DFT results

compound; space group; theory; result
Al2NbZr2; P4/mbm; r²SCAN; "nearest neighbours (Al–Al) 2.56 Å; nearest neighbours (Zr–Al) 2.76 Å; nearest neighbours (Nb–Al) 2.87 Å"
GeNiV; P21/m; r²SCAN; "nearest neighbours (Ni–Ge) 2.32 Å; nearest neighbours (V–Ge) 2.54 Å"
AlCuRh14; P4/mmm; r²SCAN; "nearest neighbours (Rh–Rh) 2.67 Å; nearest neighbours (Rh–Al) 2.68 Å; nearest neighbours (Rh–Cu) 2.68 Å"
LaAg2Ga; Amm2; r²SCAN; "nearest neighbours (Ga–Ga) 2.64 Å; nearest neighbours (Ag–Ga) 2.72 Å; nearest neighbours (La–Ag) 3.11 Å"
C14H8O2N2Br2; P-1; r2SCAN+rVV10; "nearest neighbours (H–N) 1.01 Å; nearest neighbours (C–H) 1.08 Å; nearest neighbours (C–O) 1.24 Å; nearest neighbours (C–N) 1.33 Å; nearest neighbours (C–C) 1.37 Å; nearest neighbours (C–Br) 1.90 Å"
BaBi2SnS6; R3; r2SCAN+rVV10; "nearest neighbours (Sn–S) 2.58 Å; nearest neighbours (Bi–S) 2.72 Å; nearest neighbours (Ba–S) 3.02 Å"
Ag2(NH3)4SO4; P-421c; r2SCAN+rVV10; "nearest neighbours (N–H) 1.02 Å; nearest neighbours (O–S) 1.48 Å; nearest neighbours (Ag–N) 2.11 Å"
B3CrO9Sr3; R-3; r2SCAN+U; "nearest neighbours (B–O) 1.36 Å; nearest neighbours (Cr–O) 1.98 Å; nearest neighbours (Sr–O) 2.52 Å"